First-principles data

AgBiMo2O8 (space group I-4m2, No. 119) | r2SCAN meta-GGA | occupation n_4d per Ag atom 9.9 | occupied Ag 4d band centre relative to the VBM -1.02 eV | occupation n_6s per Bi atom 1.8 | occupied Bi 6s band centre relative to the VBM -8.91 eV | occupation n_6p per Bi atom 1.1 | occupied Bi 6p band centre relative to the VBM -5.34 eV
Tl7SbSe6 (space group R3, No. 146) | r²SCAN+rVV10 | occupation n_6s per Tl atom 1.7 | occupied Tl 6s band centre relative to the VBM -4.92 eV | occupation n_6p per Tl atom 1.1 | occupation n_5s per Sb atom 1.8 | occupied Sb 5s band centre relative to the VBM -8.68 eV | occupation n_5p per Sb atom 2.6
Zr5Rh4Pd (space group P4/mmm, No. 123) | r2SCAN meta-GGA | occupation n_4d per Zr atom 2.9 | normalized first moment of the occupied Zr 4d projected density of states about EF -2.93 eV | occupation n_4d per Rh atom 8.3 | normalized first moment of the occupied Rh 4d projected density of states about EF -3.27 eV | occupation n_4d per Pd atom 9.2 | normalized first moment of the occupied Pd 4d projected density of states about EF -3.83 eV
Pd8ZnSb2 (space group C2/m) | r2SCAN meta-GGA | occupation n_5p per Sb atom 3.2 | normalized first moment of the occupied Sb 5p projected density of states about EF -4.48 eV
C10H10Cl2CoN2O2 (space group C2/c) | r²SCAN+rVV10 | occupation n_2p per C atom 2.6 | occupied C 2p band centre relative to the VBM -5.90 eV | occupation n_2p per O atom 4.8 | occupied O 2p band centre relative to the VBM -4.55 eV | occupation n_3p per Cl atom 5.7 | occupied Cl 3p band centre relative to the VBM -2.84 eV
Cr2AsP (space group Pmmn) | r2SCAN meta-GGA | occupation n_3p per P atom 3.9 | normalized first moment of the occupied P 3p projected density of states about EF -4.08 eV
LiMn2P3O10 (space group P2_1/m, No. 11) | r²SCAN+U | occupation n_3d per Mn atom 5.2 | occupied Mn 3d band centre relative to the VBM -1.82 eV | occupation n_3p per P atom 1.0 | occupied P 3p band centre relative to the VBM -6.29 eV | occupation n_2p per O atom 5.0 | occupied O 2p band centre relative to the VBM -4.08 eV
LiGa(NH2)4 (space group P2_1/c, No. 14) | r²SCAN+rVV10 | occupation n_1s per H atom 0.4 | occupied H 1s band centre relative to the VBM -5.53 eV
Ni4Rh3Ir2 (space group C2/m, No. 12) | r2SCAN meta-GGA | occupation n_3d per Ni atom 8.7 | normalized first moment of the occupied Ni 3d projected density of states about EF -2.22 eV | occupation n_4d per Rh atom 8.2 | normalized first moment of the occupied Rh 4d projected density of states about EF -3.09 eV | occupation n_5d per Ir atom 7.9 | normalized first moment of the occupied Ir 5d projected density of states about EF -3.71 eV
ammonia borane (space group Pmn2_1, No. 31) | r²SCAN+rVV10 | occupation n_2p per N atom 4.2 | occupied N 2p band centre relative to the VBM -5.88 eV | occupation n_1s per H atom 0.7 | occupied H 1s band centre relative to the VBM -3.28 eV | occupation n_2p per B atom 2.5 | occupied B 2p band centre relative to the VBM -1.17 eV
Ba2MgUS6 (space group P2_1/c, No. 14) | r²SCAN+rVV10 | occupation n_5p per Ba atom 6.0 | occupied Ba 5p band centre relative to the VBM -11.98 eV | occupation n_6d per U atom 3.0 | occupation n_5f per U atom 2.8 | occupied U 5f band centre relative to the VBM -1.29 eV | occupation n_3p per S atom 4.8
VMoSi (space group P-62m, No. 189) | r2SCAN meta-GGA | occupation n_3d per V atom 4.0 | normalized first moment of the occupied V 3d projected density of states about EF -1.90 eV | occupation n_4d per Mo atom 5.4 | normalized first moment of the occupied Mo 4d projected density of states about EF -2.85 eV | occupation n_3p per Si atom 2.9 | normalized first moment of the occupied Si 3p projected density of states about EF -4.04 eV
TiIr3Ga2 (space group P4/mmm, No. 123) | r2SCAN meta-GGA | occupation n_4p per Ga atom 2.2 | normalized first moment of the occupied Ga 4p projected density of states about EF -5.22 eV
Y4SiTe2Se (space group P2/m, No. 10) | r²SCAN+rVV10 | occupation n_4d per Y atom 2.1 | normalized first moment of the occupied Y 4d projected density of states about EF -3.20 eV | occupation n_3p per Si atom 3.3 | normalized first moment of the occupied Si 3p projected density of states about EF -2.09 eV | occupation n_5s per Te atom 1.6 | normalized first moment of the occupied Te 5s projected density of states about EF -12.45 eV
Ti3TaMo (space group C2/m, No. 12) | r2SCAN meta-GGA | occupation n_3d per Ti atom 2.9 | normalized first moment of the occupied Ti 3d projected density of states about EF -1.24 eV | occupation n_5d per Ta atom 4.1 | normalized first moment of the occupied Ta 5d projected density of states about EF -1.74 eV | occupation n_4d per Mo atom 5.6 | normalized first moment of the occupied Mo 4d projected density of states about EF -1.84 eV
NbW3Te6Se2 (space group Pmm2, No. 25) | r²SCAN+rVV10 | occupation n_4d per Nb atom 4.3 | normalized first moment of the occupied Nb 4d projected density of states about EF -2.24 eV | occupation n_5d per W atom 5.1 | normalized first moment of the occupied W 5d projected density of states about EF -2.42 eV | occupation n_5s per Te atom 1.8 | normalized first moment of the occupied Te 5s projected density of states about EF -11.17 eV
Y2CoGaC (space group P4/mmm, No. 123) | r2SCAN meta-GGA | occupation n_4d per Y atom 2.0 | normalized first moment of the occupied Y 4d projected density of states about EF -2.66 eV | occupation n_3d per Co atom 7.6 | normalized first moment of the occupied Co 3d projected density of states about EF -2.89 eV | occupation n_4s per Ga atom 1.2 | normalized first moment of the occupied Ga 4s projected density of states about EF -6.47 eV
CaAs3 (space group P-1, No. 2) | r2SCAN meta-GGA | occupation n_4s per As atom 1.7 | normalized first moment of the occupied As 4s projected density of states about EF -11.07 eV | occupation n_4p per As atom 3.7 | normalized first moment of the occupied As 4p projected density of states about EF -3.36 eV
cadmium formate dihydrate (space group P2_1/c, No. 14) | r²SCAN+rVV10 | occupation n_2p per O atom 4.9 | occupied O 2p band centre relative to the VBM -3.20 eV
CaRh2As2 (space group I4/mmm, No. 139) | r2SCAN meta-GGA | occupation n_4d per Rh atom 8.4 | normalized first moment of the occupied Rh 4d projected density of states about EF -3.16 eV | occupation n_4s per As atom 1.6 | normalized first moment of the occupied As 4s projected density of states about EF -12.32 eV | occupation n_4p per As atom 3.7 | normalized first moment of the occupied As 4p projected density of states about EF -4.78 eV
Sr8CoMn2N8 (space group C2/m, No. 12) | r2SCAN meta-GGA | occupation n_3d per Co atom 7.6 | normalized first moment of the occupied Co 3d projected density of states about EF -2.14 eV | occupation n_3d per Mn atom 5.4 | normalized first moment of the occupied Mn 3d projected density of states about EF -3.08 eV | occupation n_2p per N atom 4.5 | normalized first moment of the occupied N 2p projected density of states about EF -3.13 eV
Cs2MgF4 (space group I4/mmm, No. 139) | r2SCAN meta-GGA | occupation n_5p per Cs atom 5.9 | occupied Cs 5p band centre relative to the VBM -4.75 eV | occupation n_2p per F atom 5.8 | occupied F 2p band centre relative to the VBM -0.90 eV
Ca2TiWO6 (space group P21/c) | r²SCAN+U | occupation n_3d per Ti atom 2.0 | occupied Ti 3d band centre relative to the VBM -5.19 eV | occupation n_5d per W atom 3.6 | occupied W 5d band centre relative to the VBM -4.44 eV | occupation n_2p per O atom 5.1 | occupied O 2p band centre relative to the VBM -4.50 eV
C38H20N4O2 (space group P-1) | r²SCAN+rVV10 | occupation n_2p per N atom 3.5 | occupied N 2p band centre relative to the VBM -3.79 eV
ScPd5 (space group Cmmm, No. 65) | r2SCAN meta-GGA | occupation n_3d per Sc atom 1.7 | normalized first moment of the occupied Sc 3d projected density of states about EF -2.63 eV | occupation n_4d per Pd atom 9.3 | normalized first moment of the occupied Pd 4d projected density of states about EF -2.62 eV
Ba4LaTiNb3O15 (space group P3m1, No. 156) | r2SCAN meta-GGA | occupation n_3d per Ti atom 2.0 | occupied Ti 3d band centre relative to the VBM -2.76 eV | occupation n_4d per Nb atom 2.6 | occupied Nb 4d band centre relative to the VBM -3.28 eV | occupation n_2p per O atom 5.0 | occupied O 2p band centre relative to the VBM -1.88 eV
Zn4MnOS4 (space group Cm, No. 8) | r2SCAN meta-GGA | occupation n_3d per Zn atom 10 | occupied Zn 3d band centre relative to the VBM -6.22 eV | occupation n_3d per Mn atom 5.3 | occupied Mn 3d band centre relative to the VBM -2.18 eV | occupation n_2p per O atom 5.3 | occupied O 2p band centre relative to the VBM -3.64 eV
L21 Ru2TiSn | r2SCAN meta-GGA | occupation n_4d per Ru atom 7.5 | occupied Ru 4d band centre relative to the VBM -3.09 eV | occupation n_3d per Ti atom 2.7 | occupied Ti 3d band centre relative to the VBM -3.04 eV | occupation n_5s per Sn atom 1.2 | occupied Sn 5s band centre relative to the VBM -9.35 eV
La2NiRh2 (space group Cmce, No. 64) | r2SCAN meta-GGA | occupation n_5d per La atom 2.2 | normalized first moment of the occupied La 5d projected density of states about EF -2.50 eV | occupation n_4f per La atom 0.2 | normalized first moment of the occupied La 4f projected density of states about EF -2.00 eV | occupation n_3d per Ni atom 8.8 | normalized first moment of the occupied Ni 3d projected density of states about EF -1.41 eV
RhZn2Ge2 (space group C2/m) | r2SCAN meta-GGA | occupation n_4p per Ge atom 3.0 | normalized first moment of the occupied Ge 4p projected density of states about EF -4.05 eV
BaLa4Si3O13 (space group P6_3, No. 173) | r2SCAN meta-GGA | occupation n_3p per Si atom 0.9 | occupied Si 3p band centre relative to the VBM -3.70 eV | occupation n_2p per O atom 5.0 | occupied O 2p band centre relative to the VBM -2.01 eV
Na2AgU2Se6 (space group C2/m, No. 12) | r²SCAN+rVV10 | occupation n_4d per Ag atom 9.9 | occupied Ag 4d band centre relative to the VBM -3.52 eV | occupation n_6d per U atom 2.5 | occupation n_5f per U atom 2.8 | occupied U 5f band centre relative to the VBM -1.16 eV | occupation n_4p per Se atom 4.5